Computed values

crystal	symmetry	system	theory	electron affinity (EA) [eV]
wurtzite MgTe	P63mc	(10-10) surface, 16.0 Å film	DFT (LDA)	3.97